Calculated properties

acetylacetone (enol) adsorbed on TiN(111), with a full layer of O in the places of the next N, coverage 1.08 per nm², intact / vdW-DF2 (remark: an idealized termination; at best metastable, as a reacted form is lower in r2SCAN+rVV10; a bond of the surface opens) / minimum O-Ti distance between adsorbate O and surface Ti 1.95 angstrom